Calculated properties

r2SCAN ΔSCF on r2SCAN+rVV10 geometries gives a surface Hf atom (bonded to 6 O, and to F of the adsorbate; 1.2 Å below the adsorbate-free surface's top heavy atom) beside intact adsorbed hexafluoroacetylacetone (enol) on hydroxylated monoclinic HfO2(001), with 7.6 bridging OH per nm² (coverage 0.95 per nm²) (remark: its lab check passed, but had no case like this; at best metastable, as a reacted form is lower; less sure for a transition metal in a compound) a core-level Hf 4f7/2 binding-energy shift (relative to the substrate's own line) of 0.52 eV, an initial-state part of the Hf 4f7/2 shift (relative to the substrate's own line) of 0.34 eV and a final-state (screening) part of the Hf 4f7/2 shift (relative to the substrate's own line) of 0.18 eV.